DFT results

When monoclinic Y2W2Ge2C (space group C2/m) is calculated with r2SCAN meta-GGA, the interband contribution to ε2 at 0.5 eV is 35, the interband contribution to ε2 at 0.75 eV is 30, the interband contribution to ε2 at 1 eV is 22, the interband contribution to ε2 at 1.25 eV is 21, the interband contribution to ε2 at 1.5 eV is 20 and the interband contribution to ε2 at 2 eV is 16.
We ran r2SCAN meta-GGA on orthorhombic NaPdPb (space group Fmmm) and found that its interband contribution to ε2 at 0.5 eV is 37, its interband contribution to ε2 at 0.75 eV is 14, its interband contribution to ε2 at 1 eV is 12, its interband contribution to ε2 at 1.25 eV is 21, its interband contribution to ε2 at 1.5 eV is 24 and its interband contribution to ε2 at 2 eV is 17.